Simulation summary

r2SCAN+rVV10 run on a shorted capacitor of tetragonal (P4mm) PbZr0.5Ti0.5O3 (001) between V(001) electrodes, 17 cation planes thick, ending in (Zr,Ti)O2, ordered alloy, bcc V strained to fit the film, abrupt single-domain model, at the interface that the polarization points away from (remark: not checked against measurements; the electrode is strained by up to 5.3%) finished: density of atomic contacts across the interface between film-side Zr and electrode-side V = 15.7 per nm², shortest distance from a film zirconium atom to an electrode vanadium atom = 3.10 angstrom, mean interfacial bond length between film Zr and electrode V = 3.23 angstrom